First-principles data

Compound, Symmetry, Case, Method, Remark, Substitution energy [eV]
PtPdTe3S, -, "Cu substituting for Pt in a sheet, 1 in 4", MACE-MPA-0 (machine-learned potential), doubtful: it includes the strain energy of another functional's geometry, 1.19
Sc2GaAl3N6, "P4mm, No. 99", "Al-site Pb (site 3 of 3), substituted fraction x = 1/12", r2SCAN+rVV10, -, 6.71
ordered Hg0.25Zn0.75Te, "Pmn21, No. 31", "Hg-site Ga, substituted fraction x = 1/4", LDA, doubtful: it includes the strain energy of another functional's geometry, 0.48
LiNbO3-type ZnTiO3, R3c, "Pb substituting for Zn, 1 in 8", rev-vdW-DF2, doubtful: it includes the strain energy of another functional's geometry, 1.94
HfNi2Si2, I4/mmm, "Ca substituting for Hf, 1 in 5", r2SCAN+SOC, -, 0.86
CaLaIr, Pnma, "Sr substituting for Ca, 1 in 8", r2SCAN, -, 0.18
wurtzite ZnS, P63mc, "Na substituting for Zn, 1 in 18", r2SCAN+D3(BJ), -, 1.35
Li2Sn2Se3, "P-1, No. 2", "Sn-site Ga, substituted fraction x = 1/10", MS-B86bl, doubtful: it includes the strain energy of another functional's geometry, 0.69
La10Sn4O3, "I4/mmm, No. 139", "Sn-site Bi (9-fold site), substituted fraction x = 1/8", PBEsol, -, -0.29
BaYB12, P4/mmm, "Ga substituting for B (site 1 of 3), 1 in 24", HSE06, -, 2.70
Cr3Si-type Nb3Rh, -, "Rh-site Li, substituted fraction x = 1/8", r2SCAN+SOC, -, 2.82
Ca2MgAu3Al4, C222, "Ga substituting for Al (site 1 of 3), 1 in 12", HSE06, -, 0.20
LaAu7Zn5, C2, "In substituting for Au (next to 9 Au, 1 La and 4 Zn), 1 in 14", PET-OMat-S (machine-learned potential), doubtful, -0.02
Fe5Al, C2/m, "Pt substituting for Fe (next to 8 Fe), 1 in 20", HSE06, doubtful: it includes the strain energy of another functional's geometry, -1.11
Ti3Cu2Ga, P4/mmm, "Hg substituting for Ga, 1 in 4", r2SCAN+SOC, -, 1.16
Y5Ir3, P63/mcm, "Hf substituting for Y (14-fold site), 1 in 20", LDA, doubtful: it includes the strain energy of another functional's geometry, -0.05
pyrite-type ruthenium disulfide, "Pa-3, No. 205", "S-site N, substituted fraction x = 1/16", r2SCAN, -, 3.26
Ga4Al4N7P, Pm, "Si substituting for Al (site 1 of 4), 1 in 8", LDA, doubtful: it includes the strain energy of another functional's geometry, 1.75
BaSi2, P4332, "Mn substituting for Si, 1 in 16", PBEsol, doubtful: it includes the strain energy of another functional's geometry, 1.02
LaFeCN, "P4/nmm, No. 129", "Fe-site Ga, substituted fraction x = 1/8", HSE06, "doubtful: the cells may be in different spin or electronic states, so their differences needn't come from the stated change", -7.54
α-cristobalite GeO2, P41212, "Ag substituting for Ge, 1 in 8", HSE06, doubtful: it includes the strain energy of another functional's geometry, 9.04
LiCd2AlSe4, I-4, "Pb substituting for Al, 1 in 5", vdW-DF, doubtful: it includes the strain energy of another functional's geometry, 2.32
TiSnPt2Se8, "P-1, No. 2", "Se-site Cl (site 4 of 4), substituted fraction x = 1/16", r2SCAN+rVV10, -, -1.12
La2Ru3CoGa4, "C222, No. 21", "Ru-site Cu (site 2 of 3), substituted fraction x = 1/9", MACE-MPA-0 (machine-learned potential), -, 0.02